Calculated properties

PBEsol gives GaAlAsSb (Pmm2) (-2.4% biaxial strain in the (001) plane) an E(ε) − E(0) of 9.296 meV/atom and a direction-averaged in-plane stress σip (positive for tension) of -2.473 GPa.

r2SCAN gives SnSi7 (R3, rhombohedral) ((0001) in-plane biaxial strain of +4.5%) an E(ε) − E(0) of 37.37 meV/atom and a direction-averaged in-plane stress σip (positive for tension) of 6.319 GPa.

GFN1-xTB (tight binding) gives 4H-SiC (P63mc) (+2.4% uniaxial strain along [11-20], other dimensions held) an E(ε) − E(0) of 7.811 meV/atom and a uniaxial stress σ (positive in tension) of 9.068 GPa.

rev-vdW-DF2 gives AlBN2 (Cm, monoclinic) ((010) in-plane biaxial strain of +0.5%) an E(ε) − E(0) of 0.618 meV/atom and a direction-averaged in-plane stress σip (positive for tension) of 2.397 GPa.

r2SCAN predicts that CdCa4SrSe6 (C2/m, monoclinic) ((010) in-plane biaxial strain of -2.4%) has an E(ε) − E(0) of 10.30 meV/atom and a direction-averaged in-plane stress σip (positive for tension) of -2.682 GPa.

r2SCAN predicts that AlGaN2 (P4/nmm, tetragonal) (+1.5% [110]/[001] shear strain) has an E(ε) − E(0) of 1.739 meV/atom and a shear stress τ of 4.087 GPa.

PET-OMat-S (machine-learned potential) predicts that CuBiO4 (Cmmm, orthorhombic) ((001) in-plane biaxial strain of -0.5%) has an E(ε) − E(0) of 0.391 meV/atom and a direction-averaged in-plane stress σip (positive for tension) of -1.000 GPa.

SCAN predicts that ZrAl2 (P6/mmm) (-3% uniaxial strain along [1-100]) (remark: doubtful) has an E(ε) − E(0) of 10.22 meV/atom.

MACE-MPA-0 (machine-learned potential) predicts that SnHgYb (P6_3mc, hexagonal) ((0001) in-plane biaxial strain of +2%) has an E(ε) − E(0) of 8.054 meV/atom and a direction-averaged in-plane stress σip (positive for tension) of 2.363 GPa.

PET-OMat-S (machine-learned potential) gives spinel Ge2SiN4 (+3% equibiaxial strain in (111), other strain components zero) an E(ε) − E(0) of 31.26 meV/atom and a direction-averaged in-plane stress σip (positive for tension) of 16.28 GPa.

r2SCAN+SOC predicts that MoSi2-type AlAu2 ((110) in-plane biaxial strain of +2%) (remark: doubtful) has an E(ε) − E(0) of 6.804 meV/atom.

r2SCAN predicts that delafossite copper aluminum oxide (R-3m, rhombohedral) (+1.6% uniaxial deformation along [11-20], cell otherwise fixed) has an E(ε) − E(0) of 2.427 meV/atom and a uniaxial stress σ (positive in tension) of 4.818 GPa.

PET-OMAD-S+D3(BJ) (machine-learned potential) gives SnIn2MgO6 (R3, rhombohedral) (uniaxial strain ε = +0.5% along [1-100]) an E(ε) − E(0) of 0.179 meV/atom and a uniaxial stress σ (positive in tension) of 0.992 GPa.

MACE-MPA-0 (machine-learned potential) gives nickel monoboride (Cmcm, orthorhombic) (+6.75% [100]/[010] shear strain) an E(ε) − E(0) of 13.95 meV/atom and a shear stress τ of 8.259 GPa.

rVV10 predicts that In2TeS4 (C2/m, monoclinic) ((001) in-plane biaxial strain of -0.75%) has an E(ε) − E(0) of 0.439 meV/atom and a direction-averaged in-plane stress σip (positive for tension) of -0.355 GPa.

PET-OMat-S (machine-learned potential) gives AlAuS2 (C2/c, monoclinic) ((001) in-plane biaxial strain of -0.75%) an E(ε) − E(0) of 0.809 meV/atom and a direction-averaged in-plane stress σip (positive for tension) of -0.877 GPa.

PBEsol predicts that Cu2SiS3 (Cmc21) (+2.25% biaxial strain in the (010) plane, other dimensions held) has an E(ε) − E(0) of 11.27 meV/atom and a direction-averaged in-plane stress σip (positive for tension) of 4.470 GPa.

HSE06 gives HgCd3Sb4As4 (R3m, rhombohedral) ((0001) in-plane biaxial strain of +1.5%) (remark: doubtful) an E(ε) − E(0) of 2.511 meV/atom.

PET-OMAD-S (machine-learned potential) gives CuRhZrSc (F-43m, cubic) ((001) in-plane biaxial strain of +2.25%) an E(ε) − E(0) of 7.307 meV/atom and a direction-averaged in-plane stress σip (positive for tension) of 3.157 GPa.

PET-MAD-S 1.6 (machine-learned potential) predicts that ZnCd4SeTe4 (I-4m2, tetragonal) ((001) in-plane biaxial strain of -1.5%) has an E(ε) − E(0) of 2.091 meV/atom and a direction-averaged in-plane stress σip (positive for tension) of -0.697 GPa.

r2SCAN predicts that AlYF6 (Fm-3m, cubic) (+3% equibiaxial strain in (001), other strain components zero) has an E(ε) − E(0) of 22.14 meV/atom and a direction-averaged in-plane stress σip (positive for tension) of 6.953 GPa.

HSE06 predicts that SnTi2 (P6_3/mmc, hexagonal) ((0001) in-plane biaxial strain of +3%) has an E(ε) − E(0) of 30.51 meV/atom and a direction-averaged in-plane stress σip (positive for tension) of 8.550 GPa.

r2SCAN+D3(BJ) gives GaBNAs (P-6m2) (-1% biaxial strain in the (0001) plane) an E(ε) − E(0) of 5.936 meV/atom and a direction-averaged in-plane stress σip (positive for tension) of -5.819 GPa.

r2SCAN gives HP3-silicon disulfide ((001) in-plane biaxial strain of +1.6%) an E(ε) − E(0) of 0.825 meV/atom and a direction-averaged in-plane stress σip (positive for tension) of 0.424 GPa.

MACE-MPA-0+D3(BJ) (machine-learned potential) gives B3 magnesium telluride ((001) in-plane biaxial strain of +1.6%) an E(ε) − E(0) of 1.579 meV/atom and a direction-averaged in-plane stress σip (positive for tension) of 0.465 GPa.

revTPSS gives lead telluride (P6_3/mmc, hexagonal) ((11-20) in-plane biaxial strain of -1.2%) an E(ε) − E(0) of 1.808 meV/atom and a direction-averaged in-plane stress σip (positive for tension) of -0.683 GPa.

r2SCAN+rVV10 predicts that tungsten ditelluride (R3m, rhombohedral) ((0001) in-plane biaxial strain of -1.5%) has an E(ε) − E(0) of 5.948 meV/atom and a direction-averaged in-plane stress σip (positive for tension) of -2.454 GPa.

SevenNet-l3i5 (machine-learned potential) predicts that PbTl2HgCl4 (C2/m, monoclinic) ((100) in-plane biaxial strain of -2%) has an E(ε) − E(0) of 1.173 meV/atom and a direction-averaged in-plane stress σip (positive for tension) of -0.285 GPa.

PBEsol gives K2TeBr4I2 (I4/m, tetragonal) (+3% equibiaxial strain in (001), other strain components zero) an E(ε) − E(0) of 3.660 meV/atom and a direction-averaged in-plane stress σip (positive for tension) of 0.488 GPa.

PET-OMat-S (machine-learned potential) predicts that delta-SnAu (P6_3/mmc, hexagonal) (+1% uniaxial deformation along [11-20], cell otherwise fixed) has an E(ε) − E(0) of 0.616 meV/atom and a uniaxial stress σ (positive in tension) of 0.812 GPa.

rSCAN gives half-Heusler IrTaGe ((110) in-plane biaxial strain of +2%) an E(ε) − E(0) of 14.77 meV/atom and a direction-averaged in-plane stress σip (positive for tension) of 6.561 GPa.

LDA gives zinc tungstate (P2/c, monoclinic) (uniaxial strain ε = -1% along [010]) an E(ε) − E(0) of 0.577 meV/atom and a uniaxial stress σ (positive in tension) of -1.645 GPa.